First-principles data

Crystal & System & Theory & Remark & Ground-state q$_{Bader}$(Cu) [e] & q$_{Bader}$(Cu) with the core hole (hole charge included) [e] & Range of initial-state Cu 2p3/2 core-level shifts among like atoms (max − min) [eV] \\
\hline
bare Cu(111) slab & surface Cu atom (bonded to H and 9 Cu; level with the adsorbate-free surface's top heavy atom; one of 3 alike) beside the adsorbed product of the step Me* → CH2* + H* (earlier: Me is adsorbed alone), coverage 1.14 per nm² & r2SCAN on r2SCAN+rVV10 geometries & the product may have lower forms & 0.07 & 0.56 & 0.09 \\